Simulation summary

r2SCAN with HSE06 band edges predicts that Ge_{Pb} in tetragonal lead titanate (under the most favourable growth conditions for the dopant, Δμ_Ge = -0.16 eV and Δμ_Pb = 0 eV relative to the elemental phases) (remark: not checked against measurements) has a formation energy in the +2 charge state with the Fermi level at the valence band maximum of -0.89 eV, a formation energy in the +1 charge state with the Fermi level at the valence band maximum of 0.01 eV, a formation energy in the 0 charge state with the Fermi level at the valence band maximum of 0.96 eV and a formation energy with the Fermi level at midgap of 0.96 eV. transition-state theory on rev-vdW-DF2//r2SCAN+rVV10 gives dichlorobis(cyclopentadienyl)hafnium adsorbed on a full inhibitor layer of acetylacetone (enol) (bound by Hacac → C5H7O2* + ½ H2; 2.7 per nm²), less one molecule per cell, on bare W(110) surface (supercell area of 1.48 nm²) (remark: not checked against measurements; with estimated vibrations) an Arrhenius E_des for intact molecular desorption at 250 °C of 1.74 eV, a log10 k_des (k_des in s⁻¹) for desorption of the intact molecule at 150 °C of -2.0, a log10 k_des (k_des in s⁻¹) for desorption of the intact molecule at 250 °C of 2.0 and a log10 k_des (k_des in s⁻¹) for desorption of the intact molecule at 350 °C of 4.6. PBEsol gives pseudomorphic Cu on Fe(110) (remark: the same calculation in r2SCAN+rVV10 missed its lab check on wetting) a per-atom energy of deposited monolayer 1 relative to the unstrained bulk metal (negative if the film wets the substrate) of -0.17 eV, a formation energy per atom of monolayer 2 relative to the unstrained bulk metal of 0.00 eV, a formation energy per atom of monolayer 3 relative to the unstrained bulk metal of 0.04 eV, a formation energy of the first monolayer per unit area, from the bulk metal and the bare substrate of -0.50 J/m^2, a cohesive energy per atom of the first monolayer on the substrate, including film–substrate bonding, vs. free atoms (positive = bound) of 4.25 eV and an energy per atom to bury the first monolayer beneath the top substrate layer of 0.55 eV. transition-state theory on HSE06-D3(BJ)//r2SCAN+rVV10 gives bis(ethylcyclopentadienyl)ruthenium adsorbed on a full inhibitor layer of acetylacetone (enol) (bound by Hacac + OH* → C5H7O2* + H2O; 3.1 per nm²), less one molecule per cell, on amorphous Ta2O5 surface bearing 4.7 OH groups per nm² (supercell area of 1.27 nm²) (remark: not checked against measurements; one patch of a glass that a learned potential made; the slab has a lower form; with estimated vibrations) an Arrhenius E_des for intact molecular desorption at 250 °C of 1.09 eV, a log10 k_des (k_des in s⁻¹) for desorption of the intact molecule at 150 °C of 5.3, a log10 k_des (k_des in s⁻¹) for desorption of the intact molecule at 250 °C of 7.8 and a log10 k_des (k_des in s⁻¹) for desorption of the intact molecule at 350 °C of 9.4. HSE06 on r2SCAN geometries predicts that an In atom (with a share of the trapped electrons; neighbours O at 2.11, 2.18, 2.19, 2.44 and 2.58 Å; nearest metal Ga at 2.72 Å; 1.71 Å from the defect) at an O vacancy (charge 0; the missing O was bonded to 2 In and 1 Ga; nearest metals Ga at 1.6 Å, In at 1.7 Å, In at 2.5 Å, In at 3.5 Å and In at 3.5 Å) in amorphous InGaZnO4 generated with a cooling rate of 270 K/ps (remark: such values missed their lab check, which had only other elements; a learned potential made the glass) has a quadrupole coupling constant C_Q of ¹¹⁵In of 168 MHz and a η_Q of 0.43. rev-vdW-DF2 predicts that the reaction MoH2Cp2(g) + 6 O3(g) → Mo(s) + 8 CO2(g) + 2 CO(g) + 6 H2(g) (remark: this method missed its lab check, putting depositions too far uphill) has a ΔE_elec of reaction of -41.95 eV, a thermodynamic driving force as ΔG of reaction at 200 °C, each gas at 1 bar of -48.34 eV, a thermodynamic driving force as ΔG of reaction at 300 °C, each gas at 1 bar of -49.52 eV and a thermodynamic driving force as ΔG of reaction at 400 °C, each gas at 1 bar of -50.70 eV. r2SCAN+rVV10 + transition-state theory with a kT/h prefactor predicts that a regular Si-O bond near the interface of HfO2/SiO2 on Si0.75Ge0.25(001) strained to Si (0.5 Å into the amorphous SiO2 from interface 1, the upper (001) face of Si0.75Ge0.25 against SiO2, total charge 0, reaction: Si-O + H2O → Si-OH + H-O) (remark: one path at one site in one model; not checked against measurements) has a log10(k_f/s⁻¹) with zero-point energy correction at 125 °C of -19.5 and a log10(k_f/s⁻¹) with zero-point energy correction at 400 °C of -6.1. r2SCAN on r2SCAN+rVV10 geometries predicts that the reaction Si-O + HF → Si-F + H-O of one molecule with one Si-O bond in fluorosilicate glass (SiOF) with 7% F (modelled as Si36F8O68) (lowest found in a search over such bonds) (remark: barely checked against measurements; the glass is a bond-switching model; probably about 0.2 eV too low, to judge by coupled cluster on molecules; the attacked bond doesn't fully break) has a reaction barrier measured from the free molecule and the empty glass of 0.71 eV. HSE06-D3(BJ)//r2SCAN+rVV10 predicts that the reaction [C4H9S]* + MoCl5 → Cl* + [C4H9S]MoCl4 at a full inhibitor layer of butanethiol (bound by BuSH + OH* → C4H9S* + H2O; 5.6 per nm²), less one molecule per cell, on Cu2O(100) with 5.6 bridging OH/nm² (model of native copper oxide) (supercell area of 1.43 nm²) (remark: not checked against measurements) has a reaction energy including product desorption, relative to the separated reactants of 0.15 eV. LAK ΔSCF on r2SCAN geometries gives an In atom (neighbours O at 2.04, 2.11, 2.22 and 2.23 Å; H at 1.84 Å; nearest metal In at 3.14 Å; 1.84 Å from the defect) at an O vacancy holding one H (charge -1; as H on metal; the missing O was bonded to 2 In, 1 Ga and 1 Zn; nearest metals In at 1.8 Å, In at 1.9 Å, In at 2.7 Å, In at 3.3 Å and Ga at 3.6 Å) in amorphous In-Ga-Zn oxide (In:Ga:Zn = 5:1:3) (remark: not checked against measurements; a learned potential made the glass; it may ionize in a larger cell; metals trap two of the electrons, and in HSE06 such forms are almost never as stable as charge +1; without the cell's charged background, about 0.2 eV higher per unit of positive charge) an indium 3d core-level binding energy minus its mean value in the film without defects of -0.06 eV. harmonic transition-state theory on optB88-vdW//rev-vdW-DF2 gives the reaction Al(iPr-amd)Cl* → AlCl* + iPr-amd* on Al/Co-terminated CoAl(110) (iPr-amd: N,N'-diisopropylacetamidinate) (remark: the same calculation in rev-vdW-DF2 missed its lab check on barriers; the program warned about an electronic state) a lg(k_fwd/s⁻¹) at 200 °C of 2.9, a lg(k_fwd/s⁻¹) at 300 °C of 4.3 and a lg(k_fwd/s⁻¹) at 400 °C of 5.3. PBEsol gives S_{N} in AlN (aluminum nitride) (charge state +1) a S self-force constant along the softest principal axis of 16.5 eV/Å², an on-site IFC of S (intermediate axis) of 17.7 eV/Å² and a maximum principal value of the onsite force-constant tensor Φ_ii of the sulfur atom of 17.7 eV/Å². RPBE//r2SCAN+rVV10 gives the reaction O-H* + Hf(NO3)4 → O-Hf(NO3)3* + HNO3 on TiN(111) with θ(O) = 1 at the next N sites and θ(H) = 1/3 on top of the O (supercell area of 0.93 nm²) (remark: r2SCAN+rVV10 missed its lab check on barriers; a lower path may exist; includes a rearrangement of the surface) a transition-state energy relative to the adsorbed state of 2.17 eV. CCSD(T)//PBE0-D3(BJ) gives the gas-phase reaction Hacac → CH3C(O)CHC(CH2)OH + H (Hacac: acetylacetone (enol)) (remark: not checked against measurements) a 298 K enthalpy of reaction of 383.2 kJ/mol. r2SCAN predicts that a Si dangling bond (backed by two Si and one O) near the interface of HfO2/SiO2 on Si(001) (0.6 Å into the Si from interface 1, the upper (001) face of Si against SiO2, total charge 0, reaction: Si-H → bare Si + H on a nearby anion) (remark: one path at one site in one model; the products have a lower arrangement; only H's modes are counted; the same calculation in HSE06 missed its lab check) has a forward-barrier shift from zero-point motion with hydrogen of 0.068 eV, a forward-barrier shift from zero-point motion with deuterium of 0.048 eV, a ZPE(transition state) − ZPE(final state) for hydrogen of -0.019 eV, a zero-point vibrational energy correction to the reverse activation barrier, deuterium isotope of -0.013 eV, a ZPE correction to ΔE_rxn with ordinary hydrogen (protium) of 0.087 eV and a ΔZPE of reaction for D of 0.062 eV. DD-RSH-CAM predicts that interstitial K in rutile TiO2 (P42/mnm) (remark: a lower state may be missing; this method missed its lab check on levels) has a ZPL energy for hole capture by the 0 charge state of 3.39 eV, a Franck–Condon relaxation energy on hole trapping by the 0 charge state of 1.00 eV, an average vibrational quantum for hole capture by a center of charge 0 of 80 meV, a lower bound on the Huang–Rhys factor S for hole capture in charge state 0 of 12.5, a crossing-point barrier for nonradiative multiphonon hole capture by the center in charge state 0 of 1.41 eV and a vertical emission energy for radiative hole capture by the 0 state of 2.38 eV.